Calculated properties

Formula; Symmetry; Functional; Result
Pu₂Zn₃Ga; R-3m, no. 166; PBEsol; "density of states within about 0.4 eV of the Fermi energy 1.628 states/eV per atom; spin polarisation near the Fermi level 70.45 %; maximum spin magnetic moment on a single atom 5.183 μ_B; mixing energy relative to PuZn₂ and PuGa₂ in the Fd-3m structure -23.59 meV/atom"
Ni₂Sn; P6₃/mmc, no. 194; HISS; calculated bandgap energy 0.00 eV